NdRh2In7 (I4/mmm), (001) surface; learned potential, on a structure that it relaxed and DFT didn't; adsorption energy of CH3 by a learned potential, on a structure that it relaxed and DFT didn't 0.88 eV